First-principles data

With HISS, we obtain for triclinic C20H16Br2 (P-1, triclinic) (+1.5% (001) biaxial strain, out-of-plane dimension fixed) a calculated Eg^dir of 4.696 eV.

With DFT-LDA, we obtain for hexagonal K2NaBi (P63/mmc, hexagonal) (remark: doubtful: the gap is so narrow that the bands may be crossed or inverted) a calculated Eg^dir of 0.102 eV.

With mBJ, we obtain for pyrochlore Sc2Si2O7 (Fd-3m, cubic) a calculated Eg^dir of 4.982 eV.

With r2SCAN+rVV10, we obtain for trigonal ordered In0.5Ga0.5Se0.875Te0.125 (P3m1, trigonal) a calculated Eg^dir of 0.671 eV.